Calculated properties

DFT (r2SCAN) run on NaCaP (F-43m), (110) surface finished: surface energy σ = 0.67 J m⁻²